{"formula": "Ag2CdSnTe3S", "sg": "Cm", "case": "(11-1) surface, ending in Te over Sn, from the bulk band edges", "xc": "r2SCAN+rVV10", "VBM depth below vacuum [eV]": 5.09}
{"formula": "ordered crystalline IGZO", "case": "migration of the fluorine interstitial, -1 charge state", "xc": "DFT-r2SCAN", "migration barrier height along [0 1 0] [eV]": 0.99, "upper-bound migration barrier for 2D percolation within the (0 0 1) plane [eV]": 1.22, "upper-bound estimate of the three-dimensional migration energy barrier [eV]": 2.54}
{"formula": "α-Al2O3", "sg": "R-3c", "case": "C on Al's site next to F on O's site", "xc": "DFT-HSE06", "remark": "C_Al–F_O can rearrange into a lower defect", "total magnetisation (charge state +3) [μ_B]": 1, "total magnetisation (charge state +2) [μ_B]": 0, "total magnetisation (charge state +1) [μ_B]": 1, "total magnetisation (charge state 0) [μ_B]": 0}
{"formula": "BaGdFe2O5", "sg": "Pmma", "case": "(201) surface, ending in half a plane of Ba over 2 O", "xc": "r2SCAN+U", "perpendicular relaxation of the outermost barium atoms away from the slab's central plane [Å]": -0.25}